crystal	symmetry	system	theory	result
TlAgThSe3	Cmcm	-	r²SCAN+rVV10	electron effective mass m* 0.84 m_0
Ba2Pt3AuSb4	P-4m2	-	r²SCAN+rVV10	CIELAB lightness 73; CIE a* 2; yellowness (b*) 2; C*ab 3
Ba2Ag3Al	Fmmm	-	r2SCAN meta-GGA	N_5d(EF) of Ba in states/(eV·Ba atom) 0.78; N_4d(EF) of Ag in states/(eV·Ag atom) 0.042; N_3p(EF) of Al in states/(eV·Al atom) 1.42
YAg5Al2	Immm	-	r2SCAN meta-GGA	electric field gradient Vzz at Y -4.82 ×10²¹ V/m²; (Vxx − Vyy)/Vzz at the Y site 0.04; electric field gradient Vzz at Al 2.15 ×10²¹ V/m²; (Vxx − Vyy)/Vzz at the Al site 0.70; Al quadrupolar coupling constant CQ (absolute value) 7.64 MHz; maximum aluminum nuclear quadrupole resonance (NQR) frequency 2.12 MHz
Fe6NiIr	Cmmm	recoil-free γ-ray resonance absorption by iridium-193	r2SCAN meta-GGA	chemical isomer shift of Ir relative to iridium metal 1.04 mm/s
Cr2SnPoO8	Cmmm	-	HSE06 hybrid DFT	calculated bandgap 0.2 eV
NbPd2Ge3	Pmc21	-	r2SCAN meta-GGA	electric field gradient Vzz at Nb 1.81 ×10²¹ V/m²; (Vxx − Vyy)/Vzz at the Nb site 0.73; Nb quadrupolar coupling constant CQ (absolute value) 14.0 MHz; maximum niobium nuclear quadrupole resonance (NQR) frequency 2.22 MHz
Ba2Zn4Ga3Si	P-4m2	-	r2SCAN meta-GGA	per-atom electron population of the occupied Ba(5p) states 6.0; barium 5p band centre (filled states only, Fermi level at zero) -13.24 eV; per-atom electron population of the occupied Zn(3d) states 10; zinc 3d band centre (filled states only, Fermi level at zero) -7.29 eV; per-atom electron population of the occupied Ga(4s) states 1.6; gallium 4s band centre (filled states only, Fermi level at zero) -5.93 eV
C16H30N2NiO10	P-1	-	r²SCAN+rVV10	electric field gradient Vzz at N -8.60 ×10²¹ V/m²; (Vxx − Vyy)/Vzz at the N site 0.03; N quadrupolar coupling constant CQ (absolute value) 4.25 MHz; maximum nitrogen nuclear quadrupole resonance (NQR) frequency 3.22 MHz; electric field gradient Vzz at Ni -5.53 ×10²¹ V/m²; (Vxx − Vyy)/Vzz at the Ni site 0.31
Ru5Ir3	Pmm2	-	r2SCAN meta-GGA	interband part of Im ε(ω) at a photon energy of 3 eV 32; interband part of Im ε(ω) at a photon energy of 5 eV 8.8
BaPdBr5	C2/c	-	r²SCAN+rVV10	interband part of Im ε(ω) at a photon energy of 0.5 eV 0.81; interband part of Im ε(ω) at a photon energy of 0.75 eV 1.6; interband part of Im ε(ω) at a photon energy of 1 eV 1.5; interband part of Im ε(ω) at a photon energy of 1.25 eV 1.6; interband part of Im ε(ω) at a photon energy of 1.5 eV 2.2; interband part of Im ε(ω) at a photon energy of 2 eV 3.7
ZrTi2PtN	P4/mmm	-	r2SCAN meta-GGA	total spin moment M_spin with spin–orbit coupling (SOC) 0.39 μB per formula unit
KFe3Cl8	C2/m	-	r²SCAN+U+rVV10	N(EF) 0.67 per eV per atom
BaMg2V2O8	R-3	-	r2SCAN meta-GGA	bandgap pressure coefficient αP 5.6 meV/GPa; calculated band gap volume deformation potential -0.36 eV; calculated direct band gap deformation potential ∂Eg,dir/∂ln V -0.68 eV; modulus of hydrostatic compression 64.3 GPa
Cr3RhAs4	P2/m	-	r2SCAN meta-GGA	C11 177 GPa; C12 80.5 GPa; C13 85.4 GPa; C22 184 GPa; C23 81.9 GPa; C33 174 GPa
Dy3NSe3	Pnma	-	r2SCAN meta-GGA	C44 43.2 GPa; C55 40.5 GPa; C66 17.4 GPa
Hf3Ni7Si4	C2/m	-	r2SCAN meta-GGA	V/N 13 Å3/atom
YH2Cl	R-3m	-	r²SCAN+rVV10 shifted to the HSE06 gap	refractive index n (λ → ∞) 2.17; electronic contribution to the dielectric constant 4.72; index of refraction at 589 nm 2.32; Δn (long-wavelength limit) 0.196; Δn at 589 nm 0.309; E_onset (direct absorption, α = 1/μm) 2.66 eV
La2MgNi4Ga3	P-4m2	-	r2SCAN meta-GGA	Mg quadrupolar coupling constant CQ (absolute value) 1.84 MHz; maximum magnesium nuclear quadrupole resonance (NQR) frequency 0.552 MHz
MnNi7As2	I4/mmm	-	r2SCAN meta-GGA	C11 215 GPa; C12 135 GPa; C13 155 GPa; C33 206 GPa; C44 94.0 GPa; C66 81.1 GPa
Cu2IrO6	Pnnm	-	r2SCAN meta-GGA	mean Bader basin volume V_Bader of Cu 7.9 Å3; mean Bader basin volume V_Bader of Ir 10.6 Å3; mean Bader basin volume V_Bader of O 11.2 Å3
SrCo2B2	I4/mmm	-	r2SCAN meta-GGA	mean Bader basin volume V_Bader of Sr 18.0 Å3; mean Bader basin volume V_Bader of Co 12.3 Å3; mean Bader basin volume V_Bader of B 12.8 Å3
Ca2MgScSe4	P2/m	-	r2SCAN meta-GGA	formation enthalpy -1.9 eV per atom
Bi2RhS4	C2/m	-	r2SCAN meta-GGA	magnetic moment per atom 0.0 μ_B/atom
CsErTa6Br18	P-31c	-	r²SCAN+rVV10	V/N 28 Å3/atom
TaVPt2	Cmmm	-	r2SCAN meta-GGA	ρλ product along the least favorable axis 14.7 ×10⁻¹⁶ Ω m²
orthorhombic MnAl6	-	-	r2SCAN meta-GGA	N(EF) 0.30 per eV per atom
Y8CuZn2	C2/m	-	r2SCAN meta-GGA	avg. Bader charge (Y) 0.98 e; avg. Bader charge (Cu) -2.73 e; avg. Bader charge (Zn) -2.56 e
MgZrN2	R-3m	-	r2SCAN meta-GGA	G 134 GPa; modulus of elasticity in tension 325 GPa; Poisson coefficient 0.21; density 5.20 g/cc; modulus of hydrostatic compression 188 GPa; elastic anisotropy (universal index) 0.74
Y3Pt12Zn	P4/mmm	-	r2SCAN meta-GGA	plasma energy 3.85 eV; vF,rms 3.47 ×10⁵ m/s; ρ·λ 13.0 ×10⁻¹⁶ Ω m²; minimum unscreened plasma frequency 2.58 eV; largest principal plasma frequency 4.35 eV; product of bulk resistivity and mean free path (ρ0λ) along the optimal axis 10.5 ×10⁻¹⁶ Ω m²
DyMoO4Br	P-1	-	r²SCAN shifted to the HSE06 gap	refractive index n (λ → ∞) 2.02; electronic contribution to the dielectric constant 4.09; index of refraction at 589 nm 2.08; Δn (long-wavelength limit) 0.129; Δn at 589 nm 0.143; Abbe number 24
TiMnRu2	Fm-3m	-	r2SCAN meta-GGA	incompressibility 213 GPa